Calculated properties

With r²SCAN, we obtain for Mg replacing Sn in cassiterite (stannic oxide) (total magnetization (μB): 3 for q = +1, 2 for q = 0) (remark: the same atoms are lower as another defect; the spin is unsure; a lower electronic state was found; one charge would lose its carrier to a band; such values missed their lab check) a relaxation energy in charge state +1, from the equilibrium geometry of charge state 0 of 0.33 eV, a Huang–Rhys factor on the q = +1 potential energy surface, starting from the q = 0 structure of 6.3, a ħω_eff, charge state q = +1, along the +1/0 configuration coordinate of 20 meV and a ħω_eff, charge state q = 0, along the +1/0 configuration coordinate of 16 meV.
With r2SCAN-D4/SMD//B3LYP-D4, we obtain for the aqueous oxidation of the Si-H bond of SiH3-H by peracetic acid with HF (3 further explicit waters, etchant at 1 mol/L, its parts already together, one-step oxidation) (remark: this method missed its lab check) a Gibbs energy of activation at 25 °C taken as the largest increase from the reactants or any preceding minimum of 84.9 kJ/mol and a log10 of the pseudo-first-order Eyring rate constant per bond in s⁻¹ at 25 °C and 1 mol/L preassociated etchant of -2.1.
Calculations on an H atom (neighbours Zn at 1.74 Å (which has 3 O), In at 1.95 Å (4 O); nearest O at 2.56 and 2.77 Å) at an O vacancy holding one H (charge +1; as H on metal; the missing O was bonded to 2 In and 2 Zn; nearest metals Zn at 1.9 Å, In at 2.1 Å, In at 2.2 Å, Zn at 2.7 Å and Zn at 3.4 Å) in amorphous indium-zinc oxide (1:2 In:Zn) with HSE06 on r2SCAN geometries (remark: such values missed their lab check, which had only other elements; a learned potential made the glass; includes a lasting rearrangement of the glass) yield an electric quadrupole coupling constant C_Q of the ²H nucleus of 0.046 MHz and an electric field gradient asymmetry parameter of 0.55.
Calculations on the entrance-channel complex of the gas-phase MoO2Cl2 + In(CH3)3 → MoO2(CH3)Cl + In(CH3)2Cl exchange reaction (calculated as a singlet) with ωB97X-D3(BJ) yield an In-Cl bond distance (bond that forms during the reaction) of 4.85 Å and a bond order (Mayer) of the In–Cl bond formed on going from reactants to products of 0.00.
Calculations on C on Si's site with added H near the interface of nitrided SiO2 on the polar faces of 4H-SiC (Si-face 4H-SiC(0001)/nitrided SiO2 interface 1, 0.7 Å on the 4H-SiC side) with r²SCAN (remark: one site in one model; the passivant doesn't stay bonded at the defect; not checked against measurements) yield an E_bind of H (isolated-atom reference, positive = stable against loss of the atom), same charge +1 with and without the atom of 4.15 eV, an E_bind of H (isolated-atom reference, positive = stable against loss of the atom), same charge 0 with and without the atom of 3.11 eV, an energy gained on binding a free H atom with the Fermi level at the top of the 4H-SiC valence band of 4.15 eV and an E_bind(H) (isolated-atom reference, exothermic positive, E_F at midgap of 4H-SiC) of 3.11 eV.
Calculations on an excess Ni atom in non-crystalline GeSe (charge state q = -1, electron chemical potential at midgap, average over the cells' most stable sites) with HSE06 on r2SCAN geometries (remark: not checked against measurements; a learned potential made the glass) yield a solution energy relative to a free Ni atom of -3.44 eV.
With r²SCAN, we obtain for the 11 non-hydroxyl O atoms (those within 4 Å of the defect) at interstitial H (charge +1; as a hydroxyl; nearest metals In at 2.6 Å, In at 2.7 Å, In at 2.7 Å, In at 2.8 Å and In at 2.9 Å) in amorphous indium-zinc oxide (1:1 In:Zn) (remark: not checked against measurements; a learned potential made the glass; without the cell's charged background, about 0.2 eV higher per unit of positive charge) a mean O 1s binding energy shift in the initial-state approximation, relative to the same atoms without the defect of 0.10 eV.
With RPBE//rev-vdW-DF2, we obtain for the fragmentation of surface-bound CHCHN into HCN and CH adsorbates on NiSi(010) (Ni and Si in the terminating layer, unit cell edges b < a < c) (remark: not checked against measurements) a ΔE_rxn (species adsorbed separately) of 0.15 eV.
With HSE06 on r2SCAN geometries, we obtain for wurtzite CdSe (P63mc) with I on 6.25% of the Se sites (1.1×10²¹ cm⁻³) (periodic array of neutral dopants, at the undoped r2SCAN+rVV10 lattice, no spin-orbit coupling) (remark: this method missed its lab check) a cc component of the optical mass tensor for undoped host bands rigidly filled to the same electron density of 0.422 m_0 and an optical mass tensor component normal to c for undoped host bands rigidly filled to the same electron density of 0.454 m_0.
Calculations on Al replacing Mg complexed with a Mg vacancy in rock salt magnesia (charge 0, spin 1/2, about Cs symmetry, nucleus: Mg with 6 O at 2.00 to 2.22 Å, 2.22 Å from the atom with the most spin) with HSE06 (remark: HSE06, which gave the structure, may spread the hole too far; its structure isn't quite that of the measured centre; the isotropic part lacks core polarization) yield a ²⁵Mg isotropic hyperfine coupling constant of 5.48 MHz and an axial component b of the ²⁵Mg hyperfine tensor (A_∥ = A_iso + 2b) of -0.85 MHz.
With HSE06, we obtain for an O vacancy near the interface of SiO2 on Si-strained Si0.75Ge0.25(001) (d = 4.2 Å from interface 1 into a-SiO2, local coordination 2 × Si) (remark: one site in one model; shallow levels aren't counted) a charge state stable throughout the band gap of Si0.75Ge0.25 of 0.00 e.
With r²SCAN, we obtain for an O atom (bonded to 2 In and 1 Zn; 3.97 Å from the defect) at interstitial H (charge +1; as a hydroxyl; nearest metals Ga at 2.4 Å, Zn at 2.4 Å, Ga at 2.9 Å, Zn at 3.0 Å and In at 3.3 Å) in amorphous indium gallium zinc oxide with an atomic ratio of In:Ga:Zn = 2:1:2 (remark: such values missed their lab check; a learned potential made the glass) an oxygen-17 quadrupolar coupling C_Q of 5.15 MHz and an electric field gradient asymmetry parameter of 0.17.
Calculations on an O vacancy in monoclinic IGZO (P2/m) (Ga and Zn ordered in rows, charge +1, spin 1/2, on the O site with 3 In and 1 Zn at a mean 2.12 Å, about Cs symmetry, nucleus: In with 5 O at 2.12 to 2.22 Å, 3.42 Å from the atom with the most spin, mean of 2 alike) with PBEsol on HSE06 geometries (remark: this charge is never the stable one; the isotropic part lacks core polarization) yield an isotropic hyperfine coupling constant a_iso for ¹¹⁵In of 773 MHz and a ¹¹⁵In anisotropic HF coupling A_aniso (A∥ = A_iso + 2A_aniso) of 18.2 MHz.
Calculations on interstitial K in ZnTe (F-43m) (with the pure elements as reservoirs) with r2SCAN+rVV10 with HSE06 band edges (remark: a lower state may be missing; not checked against measurements) yield a defect formation enthalpy with the Fermi energy at midgap of 0.78 eV and a favoured charge state with the Fermi energy at the middle of the band gap of 1 e.
Calculations on the formation of CoCl* and Cl* from CoCl2* on the Al/Co-terminated CoAl(110) slab with Al preadsorbed at an areal density of 14.3 nm⁻² (periodic surface cell of 0.91 square nanometres) with RPBE//rev-vdW-DF2 (remark: an adsorbed state may be short-lived; it may split as it lands) yield an activation barrier relative to the adsorbed reactant of 0.21 eV.
Calculations on an O atom (bonded to 1 H at 0.97 Å, 1 Ga at 1.94 Å, 1 Zn at 2.06 Å and 1 In at 2.29 Å; bonded to the added H; 5.5 Å into the amorphous InGaZnO4 from the interface) at an O vacancy with added 2 H (charge +2; 5.1 Å into the amorphous InGaZnO4 from the interface) in a stack of amorphous HfO2 on amorphous InGaZnO4 with PBEsol ΔSCF on HSE06 geometries (remark: atoms' shifts narrowly missed their lab check; one small model of the interface; includes a wider rearrangement of the stack; the passivant doesn't stay bonded at the defect) yield an O 1s chemical shift from the average binding energy in the bulk-like region of the amorphous InGaZnO4 in the absence of the defect of 2.25 eV, an O 1s binding energy shift due to initial-state effects, relative to the line averaged over the interior of the amorphous InGaZnO4 before the defect is introduced of 1.66 eV and a core-hole relaxation contribution to the O 1s chemical shift vs. the defect-free a-InGaZnO4 interior average of 0.59 eV.
Calculations on the etch reaction InF3(s) + 2 THF(g) → InF3(THF)2(g) of bulk solid phase of InF3 (R-3c) with HSE06-D3(BJ)//r2SCAN+rVV10 (remark: only r2SCAN+rVV10 has a lab check's verdict) yield a ΔE_rxn per atom removed (overall reaction) of 1.17 eV.
Calculations on the reaction Rh(EtCp)(chd)* → Rh(chd)* + (EtCp)* on Rh(111) precovered with 10.2 H per nm² (1.57 nm² cell, chd: 1,3-cyclohexadiene) with rev-vdW-DF2 (remark: this method missed its lab check on clean surfaces' barriers; the clean surface's value is doubtful; DFT didn't follow the whole path; the saddle is mainly another motion than the bond's breaking) yield a ΔE_TS relative to the clean surface (gas-phase reference for both) of 0.39 eV.
Calculations on orthorhombic phosphorus (Cmce) (orthorhombic black phosphorus, a < c < b setting, relaxed uniaxial [100] tension) with rev-vdW-DF2 yield a true stress at 15% elongation of 13.0 GPa, a true stress at 17.5% elongation of 15.1 GPa and a true stress at 20% elongation of 16.6 GPa.
Calculations on the reaction GeH3CH3(g) → GeH2CH3* + H* (dissociative adsorption) at the two atoms of one dimer (bare Ge and bare Ge) on 2×1-reconstructed clean Ge(001) (2.56 nm² simulation cell) with HSE06-D3(BJ)//r2SCAN+rVV10 (remark: r2SCAN+rVV10 missed its lab check on barriers) yield a surface reaction barrier from the adsorbed reactant, E_act of 0.72 eV, a TS energy vs. separated reactants of 0.05 eV, a reverse barrier height E_b,rev of 1.88 eV and an overall activation energy, largest rise from any state to a later one of 0.72 eV.
With harmonic transition-state theory on optB88-vdW//rev-vdW-DF2, we obtain for SiCl2I_ads → SiClI_ads + Cl_ads on silicon-terminated Mo5Si3(110) (remark: the same calculation in rev-vdW-DF2 missed its lab check on barriers; further bonds break past the saddle) a log10 k_fwd (s⁻¹) at 200 °C of 11.2, a log10 k_fwd (s⁻¹) at 300 °C of 11.5, a log10 k_fwd (s⁻¹) at 400 °C of 11.7 and a log10 of the backward rate constant in site⁻¹ s⁻¹ at 300 °C and unit coverages of 3.4.
With DD-r2SCAN, we obtain for Al replacing Ge complexed with Al replacing Ge in rutile germanium oxide (energetically preferred configuration in each charge state) (remark: the supercell may bias an open shell's anisotropy; not checked against measurements) a formation energy shift per percent of tensile biaxial (001) strain, q = -1, at E_F = E_V of -16 meV/% and a slope of defect formation energy vs. tensile strain, uniaxial stress along [100], charge -1, Fermi level at the valence band edge of -4 meV/%.
With optB88-vdW//rev-vdW-DF2, we obtain for the SiH3Cl* → SiH2Cl* + H* step on a CoSi(100) slab with Co/Si termination and 3.2 Me-amd per nm² already adsorbed (1.56 nm² cell, Me-amd: N,N'-dimethylacetamidinate) (remark: not checked against measurements; the surface itself rearranges; the layer rearranges into a higher form than its reference, and a lower one may exist; it may split as it lands; the layer rearranges into a lower form than its reference; the layer has a lower arrangement that the search missed) a ΔE_rxn (species adsorbed separately) of -0.53 eV.
With r²SCAN, we obtain for F at the Σ5 [001] symmetric tilt grain boundary with (310) boundary plane in fcc Al (segregant areal density 0.99 nm^-2) (remark: this method missed its lab check) a ΔE_seg of the lowest-energy segregation site vs. the most stable bulk Al site (negative = favourable) of -0.71 eV.